{"compound": "C6H16F4N2Si", "space_group": "P21", "method": "r²SCAN+rVV10", "mean N Bader volume [Å^3]": 8.4, "mean H Bader volume [Å^3]": 6.1, "mean Si Bader volume [Å^3]": 2.6, "mean C Bader volume [Å^3]": 8.2, "mean F Bader volume [Å^3]": 14.7}
{"compound": "Mg8Pt2Cu", "space_group": "Immm, no. 71", "method": "r²SCAN", "minimum Mg–Mg interatomic distance [Å]": 2.75, "Mg–Pt nearest-neighbor distance [Å]": 2.75, "Mg–Cu nearest-neighbor distance [Å]": 2.81}
{"compound": "C18H30CoN8O10", "space_group": "P-1, no. 2", "method": "r²SCAN+rVV10", "compression modulus [GPa]": 19}
{"compound": "Na2CdGe2S6", "space_group": "Cc, no. 9", "method": "r²SCAN", "stiffness matrix element C46 [GPa]": 2.6}